Calculated properties

According to DFT-PBEsol, a neutral Rh-on-Ru antisite in RuRhAl2 in P4/mmm (32-atom cell) has a mean radial displacement of the defect's first coordination shell (positive outward) of 0.018 Å and a displacement d$_{max}$ of the most displaced host atom of 0.018 Å.